Computed values

monteponite (CdO) | PBEsol | average DOS within approximately ±0.4 eV of the Fermi level 0.291 states/eV per atom